Compound & Space group & Case & Theory & Remark & Result \\
\hline
monoclinic hafnium(IV) oxide & - & Cᵢ defect, charge -1, spin 1/2, about C1 symmetry, nucleus: O with 4 Hf at 2.15 to 2.27 Å, 2.68 Å from the atom with the most spin & hybrid DFT (HSE06) & this charge is never the stable one & ¹⁷O isotropic hyperfine coupling constant -27.3 MHz; electron–nuclear dipolar coupling constant T for ¹⁷O (A∥ = A_iso + 2T) -6.88 MHz; ¹⁷O CQ 0.85 MHz; η_EFG 0.85; Voronoi spin population of the atom 0.049 electrons; s-projected spin magnetization within the atom's PAW sphere 0.003 electrons \\
quartz (silicon(IV) oxide) & P3₂21, no. 154 & Sn_Si–F_O complex, charge 0, spin 1/2, about C1 symmetry, nucleus: O with 2 Si at 1.62 to 1.63 Å, 3.15 Å from the atom with the most spin & DD-PBE0 on HSE06 geometries & - & ¹⁷O isotropic hyperfine coupling constant -20.2 MHz; electron–nuclear dipolar coupling constant T for ¹⁷O (A∥ = A_iso + 2T) -3.36 MHz; ¹⁷O CQ -5.43 MHz; Voronoi spin population of the atom 0.040 electrons \\
alpha-Al2O3 & R-3c & C on O's site next to N on O's site, charge +1, spin 1, about C1 symmetry, nucleus: O with 4 Al at 1.84 to 2.00 Å, 2.74 Å from the atom with the most spin & DD-PBE0 on HSE06 geometries & the ground state is unsure & ¹⁷O isotropic hyperfine coupling constant -9.29 MHz; electron–nuclear dipolar coupling constant T for ¹⁷O (A∥ = A_iso + 2T) -2.85 MHz; ¹⁷O CQ 2.44 MHz; Voronoi spin population of the atom 0.032 electrons \\
indium gallium zinc oxide & P2/m, no. 10 & Va_Ga–W_In complex, Ga and Zn ordered in rows, charge +2, spin 1, on the In site with 6 O at a mean 2.19 Å, about C1 symmetry, nucleus: O with 1 Ga at 1.88 Å and 1 Zn at 1.98 Å, 3.6 Å from the atom with the most spin & DD-PBE0 on HSE06 geometries & - & ¹⁷O isotropic hyperfine coupling constant -23.2 MHz; electron–nuclear dipolar coupling constant T for ¹⁷O (A∥ = A_iso + 2T) -62.1 MHz; ¹⁷O CQ -13.8 MHz; Voronoi spin population of the atom 0.830 electrons \\
bixbyite diindium trioxide & Ia-3, no. 206 & Hᵢ–Fᵢ complex, charge +1, spin 1/2, about C1 symmetry, nucleus: O with 4 In at 2.22 to 2.27 Å and 1 O at 2.45 Å, with the most spin & hybrid DFT (HSE06) & the defect's images may have set the spin's place & ¹⁷O isotropic hyperfine coupling constant -30.4 MHz; electron–nuclear dipolar coupling constant T for ¹⁷O (A∥ = A_iso + 2T) -71.6 MHz; ¹⁷O CQ -8.58 MHz; η_EFG 0.18; Voronoi spin population of the atom 0.444 electrons; s-projected spin magnetization within the atom's PAW sphere 0.007 electrons \\
monoclinic zirconium(IV) oxide & - & Zrᵢ defect, charge +3, spin 1/2, about C1 symmetry, nucleus: O with 4 Zr at 2.03 to 2.25 Å, 2.03 Å from the atom with the most spin & r2SCAN on HSE06 geometries & in a test radical the isotropic part was over 25% off the all-electron value & ¹⁷O isotropic hyperfine coupling constant -3.45 MHz; electron–nuclear dipolar coupling constant T for ¹⁷O (A∥ = A_iso + 2T) -3.82 MHz \\
hafnium zirconate & Pc, no. 7 & Fe_Hf defect, polar orthorhombic phase, Hf and Zr in alternate (001) planes, charge -1, spin 5/2, about C1 symmetry, nucleus: O with 2 Zr at 2.10 to 2.23 Å, 1 Fe at 2.17 Å and 1 Hf at 2.24 Å, 2.17 Å from the atom with the most spin & PBEsol on HSE06 geometries & - & ¹⁷O isotropic hyperfine coupling constant -8.68 MHz; electron–nuclear dipolar coupling constant T for ¹⁷O (A∥ = A_iso + 2T) -2.97 MHz; ¹⁷O CQ -1.68 MHz; Voronoi spin population of the atom 0.109 electrons \\
disilicon dinitride oxide & Cmc2₁, no. 36 & Ti_Si defect, charge -1, spin 1/2, about C1 symmetry, nucleus: O with 1 Si at 1.59 Å and 1 Ti at 1.84 Å, 1.84 Å from the atom with the most spin & DD-PBE0 on HSE06 geometries & - & ¹⁷O isotropic hyperfine coupling constant 5.54 MHz; electron–nuclear dipolar coupling constant T for ¹⁷O (A∥ = A_iso + 2T) 1.36 MHz; ¹⁷O CQ -2.44 MHz; Voronoi spin population of the atom 0.011 electrons \\